When Ba2YBiO6 in R-3 (at a temperature of 300 K) is calculated with DFT-r2SCAN, the median phonon mean free path for heat conduction is 1.8 nm and the τ_median of heat-conducting phonons is 1.0 ps.

We ran r2SCAN with HSE06 band edges on interstitial N in ScWN3 in R3c (in equilibrium with the phases into which the crystal would decompose) and found that its ΔHf (EF = E_VBM + Eg/2) is 0.54 eV.

When Au-197 Moessbauer spectrometry of Hf3Ni2AuZn3 in P-62m is calculated with DFT-r2SCAN, the QS(Au) is 1.82 mm/s, the electric field gradient (EFG) Vzz at gold nuclei is 17.1 ×10²¹ V/m² and the η of the EFG at Au is 0.00.

We ran r2SCAN + spin-orbit coupling on Ni9Ga2As in P4/mmm and found that its magnetocrystalline anisotropy constant is 0.082 MJ/m³ and its MCA energy is 0.0085 meV per magnetic atom.

We ran DFT-r2SCAN on CuAs2O6 in C2/m and found that its u_rms(O) along a at 298 K is 0.068 Å, its rms displacement of O along the b axis at 298 K is 0.071 Å and its rms vibrational amplitude of oxygen in the c direction at 298 K is 0.075 Å.

We ran r2SCAN + spin-orbit coupling on Cr2MnZnN in Amm2 and found that its magnetocrystalline anisotropy constant is 0.51 MJ/m³ and its MCA energy is 0.067 meV per magnetic atom.

We ran r2SCAN + spin-orbit coupling on NiPt5Sb in P4/mmm and found that its magnetocrystalline anisotropy constant is 0.37 MJ/m³ and its MCA energy is 0.26 meV per magnetic atom.

We ran DFT-r2SCAN on Ca3PtAu in P21/c and found that its electric field gradient (EFG) Vzz at platinum nuclei is -15.1 ×10²¹ V/m², its η of the EFG at Pt is 0.70, its electric field gradient (EFG) Vzz at gold nuclei is -10.3 ×10²¹ V/m², its η of the EFG at Au is 0.29, its magnitude of CQ(Au) is 136 MHz and its position of the highest-frequency peak in the gold NQR spectrum is 69.1 MHz.

When AuGaSn in P-1 is calculated with DFT-r2SCAN, the electric field gradient (EFG) Vzz at gold nuclei is -7.85 ×10²¹ V/m², the η of the EFG at Au is 0.84, the magnitude of CQ(Au) is 104 MHz and the position of the highest-frequency peak in the gold NQR spectrum is 57.6 MHz.

We ran r2SCAN+U on CaMo3(BO3)4 in C2 and found that its u_rms(Ca) along a at 298 K is 0.098 Å, its rms displacement of Ca along the b axis at 298 K is 0.090 Å, its rms vibrational amplitude of calcium in the c direction at 298 K is 0.091 Å, its u_rms(Mo) along a at 298 K is 0.062 Å, its rms displacement of Mo along the b axis at 298 K is 0.057 Å and its rms vibrational amplitude of molybdenum in the c direction at 298 K is 0.059 Å.

When Sr4MnTi3O12 in Im-3m is calculated with r2SCAN + spin-orbit coupling, the μ_orb of Mn (spins ∥ [011]) is -0.015 μ_B and the Mn orbital moment for magnetization along the a axis is -0.015 μ_B.

We ran HSE06 + spin-orbit coupling on valence-band holes in SrY2Si2S8 in Cc (remark: The holes are so heavy that they may hop rather than move in bands, which the calculation assumes) and found that its Seebeck coefficient (1e+21 cm⁻³ doping, 300 K) is 101 μV/K.

We ran DFT-r2SCAN on TlHgAs3S6 in P21/c and found that its electric field gradient (EFG) Vzz at mercury nuclei is -50.5 ×10²¹ V/m², its η of the EFG at Hg is 0.37, its magnitude of CQ(Hg) is 473 MHz and its position of the highest-frequency peak in the mercury NQR spectrum is 242 MHz.

When 1T-chromium disulfide is calculated with r2SCAN + spin-orbit coupling, the m_orb(Cr) for M ∥ c is -0.023 μ_B, the m_orb(S) for M ∥ c is 0.002 μ_B, the Cr orbital moment for magnetization along the a axis is -0.019 μ_B and the S orbital moment for magnetization along the a axis is 0.002 μ_B.

We ran r2SCAN + spin-orbit coupling on TiNi6Al in P4/mmm and found that its magnetocrystalline anisotropy constant is -0.0067 MJ/m³ and its MCA energy is -0.0007 meV per magnetic atom.

We ran r2SCAN+rVV10 on HgCdS2 in Pmn21 and found that its electric field gradient (EFG) Vzz at mercury nuclei is 1.16 ×10²¹ V/m², its η of the EFG at Hg is 0.46, its magnitude of CQ(Hg) is 10.9 MHz and its position of the highest-frequency peak in the mercury NQR spectrum is 5.62 MHz.